First-principles data

PBEsol predicts that HfSiC2 [No. 160] (biaxial ε_∥ = -2%, (0001) plane) has a lattice strain Δd/d_0 of the (0001) planes of 1.060 %. PBEsol predicts that Zn2In2O5 [P63/mmc] (+2% biaxial strain in the (0001) plane) has a lattice strain Δd/d_0 of the (0001) planes of -1.722 %. PBEsol predicts that SnGe9Si2 [No. 156] (biaxial ε_∥ = +1.2%, (0001) plane) has a lattice strain Δd/d_0 of the (0001) planes of -0.466 %. LDA gives ZnMg2O3 [No. 164] (biaxial ε_∥ = +2.4%, (0001) plane) a lattice strain Δd/d_0 of the (0001) planes of -1.352 %. rev-vdW-DF2 gives SnPb2ZnO5 [No. 156] (biaxial ε_∥ = +1.6%, (0001) plane) a lattice strain Δd/d_0 of the (0001) planes of -1.960 %. PBE predicts that Mg4GeSiO8 [No. 156] (biaxial ε_∥ = -1.5%, (0001) plane) has a lattice strain Δd/d_0 of the (0001) planes of 0.548 %. PBE+D3(BJ) predicts that Sb2Se2Te [No. 166] (biaxial ε_∥ = +2%, (0001) plane) has a lattice strain Δd/d_0 of the (0001) planes of -2.248 %. r2SCAN gives Ta2NbMoP4 [P3m1] (+3% biaxial strain in the (0001) plane) a lattice strain Δd/d_0 of the (0001) planes of -2.051 %.